First-principles data

At the PET-OMat-S (machine-learned potential) level, SrCa2V2O8 in C2/m shows a highest Gamma-point phonon wavenumber of the calculated cell of 856.1 cm⁻¹.